compound  space group  case  measured  theory  remark  result
monoclinic HfO2  P21/c  Br on O's site, on the O site with 3 Hf neighbours at a mean 2.08 Å, net spin 1 μB at charge +2 and 0 μB at charge +1  -  HISS  it has rearranged away from the named sites; one charge is never the lowest (negative U); this method missed its lab check  (+2/+1) charge transition level above the VBM 1.09 eV; (+2/+1) charge transition level below the CBM 5.49 eV
Si (silicon)  -  substitutional Pd impurity, overall spin moment 1 μB when the defect charge is +1, 0 μB when it is 0  Si (Fd-3m): defect level above the valence band 0.33 eV (for Pd, donor, +/0), defect level above the valence band 0.32 eV (for Pd, donor, defect configuration uncertain, Hall effect or DLTS)  DFT-HSE06  the spin is unsure  (+1/0) charge transition level above the VBM 0.33 eV; (+1/0) charge transition level below the CBM 0.81 eV
MgO  Fm-3m  B on O's site  -  G₀W₀@r2SCAN + r2SCAN relaxation energies  an unsure finite-size correction; the host's gap may be too narrow; not converged with the cell's size; not checked against measurements  (+5/+4) charge transition level above the VBM 2.00 eV; (+4/+3) charge transition level above the VBM 2.21 eV
α-germanium telluride  R3m  Nb on the Ge site  -  DFT-HSE06  spin-orbit coupling matters here, and is left out; less sure for a partly filled d or f shell; this method missed its lab check  (+1/0) charge transition level above the VBM 0.17 eV; (+1/0) charge transition level below the CBM 0.56 eV
4H-silicon carbide  -  F on the C site paired with a C monovacancy, most stable geometry for each charge state  -  DD-r2SCAN  its two charges lie on unlike sites or axes; not checked against measurements  (+1/0) charge transition level above the VBM 2.24 eV; rate of change with pressure of E<sub>T</sub> − E<sub>V</sub> for the (+1/0) level 7 meV/GPa; pressure coefficient of E<sub>C</sub> − ε(+1/0) -4 meV/GPa
monoclinic gallium oxide  -  F interstitial  -  DFT-HSE06  a lower state may be missing; the guest may have taken a host atom's site; the host's gap may be too narrow; this method missed its lab check  (+2/+1) charge transition level above the VBM 1.05 eV; (+2/+1) charge transition level below the CBM 3.18 eV; (+1/−1) charge transition level above the VBM 1.92 eV; (+1/−1) charge transition level below the CBM 2.31 eV
rutile MgF2  P42/mnm  Ga on Mg's site  -  DD-RSH-CAM  the host's gap may be too wide; this method missed its lab check  (+1/−1) charge transition level above the VBM 10.58 eV; (+1/−1) charge transition level below the CBM 3.62 eV
bixbyite yttrium oxide  -  N on the O site  -  DFT-HSE06  the host's gap may be too narrow; not checked against measurements  (+3/+2) charge transition level above the VBM 1.18 eV; (+3/+2) charge transition level below the CBM 4.48 eV; (+2/0) charge transition level above the VBM 1.77 eV; (+2/0) charge transition level below the CBM 3.88 eV; (0/−1) charge transition level above the VBM 2.43 eV; (0/−1) charge transition level below the CBM 3.22 eV
N on Se's site in free-standing monolayer 2H-WSe2  -  -  -  dielectric-dependent range-separated hybrid r2SCAN  such values missed their lab check  (0/−1) charge transition level above the VBM 1.10 eV; (0/−1) charge transition level below the CBM 1.47 eV; defect level ε(0/-1) with respect to the vacuum level -4.66 eV
c-indium oxide  -  O interstitial paired with an O interstitial, most stable geometry for each charge state  -  DFT-HSE06  not checked against measurements  (0/−2) charge transition level above the VBM 2.41 eV; rate of change with pressure of E<sub>T</sub> − E<sub>V</sub> for the (0/-2) level 6 meV/GPa; pressure coefficient of E<sub>C</sub> − ε(0/-2) 31 meV/GPa
cristobalite-like germanium diselenide  I-42d  Si interstitial  -  G₀W₀@r2SCAN + r2SCAN+rVV10 relaxation energies  a lower state may be missing; not converged with the cell's size; not checked against measurements  (+2/+1) charge transition level above the VBM 1.00 eV; (+1/0) charge transition level above the VBM 1.20 eV; (0/−1) charge transition level above the VBM 1.56 eV
an adatom of F on free-standing monolayer 1T-SnS2  -  -  -  r2SCAN+rVV10+SOC  the same atoms are lower as another defect; one charge is never the lowest in HSE06 (negative U); such values missed their lab check  (+1/0) charge transition level above the VBM 1.00 eV; (+1/0) charge transition level below the CBM 0.95 eV; defect level ε(+1/0) with respect to the vacuum level -6.11 eV; (0/−1) charge transition level above the VBM 1.10 eV; (0/−1) charge transition level below the CBM 0.86 eV; defect level ε(0/-1) with respect to the vacuum level -6.01 eV
alpha-GeSe  Pnma  Cl on Se's site  -  r2SCAN+rVV10 with HSE06 band edges  this method missed its lab check  (+1/−1) charge transition level above the VBM 1.21 eV; (+1/−1) charge transition level below the CBM 0.15 eV
rhombohedral barium titanate  -  Cu on the Ba site  -  DD-RSH-CAM  less sure for a partly filled d or f shell; this method missed its lab check  (+1/0) charge transition level above the VBM 1.10 eV; (+1/0) charge transition level below the CBM 4.20 eV; (0/−1) charge transition level above the VBM 3.86 eV; (0/−1) charge transition level below the CBM 1.44 eV
additional La atom in carbon-doped oxide (SiCOH) with one methyl per Si atom  -  cell average, taking the minimum-energy configuration from each cell  -  DFT-r2SCAN  not checked against measurements; the glass is a bond-switching model  (+2/+1) charge transition level above the VBM 1.60 eV; (+1/0) charge transition level above the VBM 4.51 eV
beta-silicon nitride  P6<sub>3</sub>/m  C on the Si site  -  G₀W₀@r2SCAN + r2SCAN relaxation energies  a charge may not be stable; the host's gap may be too narrow; not converged with the cell's size; not checked against measurements  (0/−1) charge transition level above the VBM 4.84 eV; (−1/−2) charge transition level above the VBM 4.63 eV
S_Ge in a puckered GeS single layer without substrate  -  -  -  r2SCAN+rVV10  the same atoms are lower as another defect; an unsure charge correction; such values missed their lab check  (0/−2) charge transition level above the VBM 1.38 eV; (0/−2) charge transition level below the CBM 0.60 eV; defect level ε(0/-2) with respect to the vacuum level -3.96 eV
an adatom of Na on free-standing monolayer h-BN  -  -  -  DFT-HSE06  such values missed their lab check  (+1/0) charge transition level above the VBM 2.71 eV; defect level ε(+1/0) with respect to the vacuum level -3.85 eV
C_S + V_S (same atomic plane) in a free-standing 2H-MoS<sub>2</sub> ML  -  -  -  r2SCAN+rVV10+SOC  such values missed their lab check  (−1/−2) charge transition level above the VBM 2.15 eV; (−1/−2) charge transition level below the CBM -0.42 eV; defect level ε(-1/-2) with respect to the vacuum level -3.98 eV
1T-hafnium disulfide  -  Y on the Hf site  -  DD-RSH-CAM + a hydrogenic model with r2SCAN's band mass  this method missed its lab check  (0/−1) charge transition level above the VBM 0.03 eV; (0/−1) charge transition level below the CBM 2.02 eV
ZnSe (zinc selenide)  -  Al on the Zn site  ZnSe (F-43m): defect level below the conduction band 26.3 meV (for Al, donor), defect level below the conduction band 25.6 meV, or 0.0256 eV (for Al, donor)  HSE06 + a hydrogenic model with r2SCAN's band mass  the host's gap may be too narrow; this method missed its lab check  (+1/0) charge transition level above the VBM 2.40 eV; (+1/0) charge transition level below the CBM 0.02 eV
interstitial oxygen in amorphous indium zinc oxide (In:Zn = 1:3)  -  at a site where it rests at charge 0 as a peroxide ion, with O bonded to Zn at 2.08 Å, In at 2.27 Å, and O bonded to Zn at 2.02 Å, Zn at 2.02 Å, Zn at 2.05 Å  -  DFT-HSE06  a learned potential made the glass; not checked against measurements, and a related check on crystals missed; one site in one model; includes a lasting rearrangement of the glass  (0/−2) charge transition level above the VBM 1.32 eV
freestanding 1T-SnSe<sub>2</sub> monolayer with one Se adatom  -  -  -  DFT-HSE06  one charge is never the lowest in HSE06 (negative U); such values missed their lab check  (+2/+1) charge transition level above the VBM 0.48 eV; (+2/+1) charge transition level below the CBM 1.04 eV; defect level ε(+2/+1) with respect to the vacuum level -6.10 eV; (+1/0) charge transition level above the VBM 0.39 eV; (+1/0) charge transition level below the CBM 1.13 eV; defect level ε(+1/0) with respect to the vacuum level -6.19 eV
ZnTe (zinc telluride)  -  H on the Te site  -  DD-RSH-CAM  spin-orbit coupling matters here, and is left out; a charge may not be stable; this method missed its lab check  (−2/−3) charge transition level above the VBM 2.70 eV; (−2/−3) charge transition level below the CBM 0.11 eV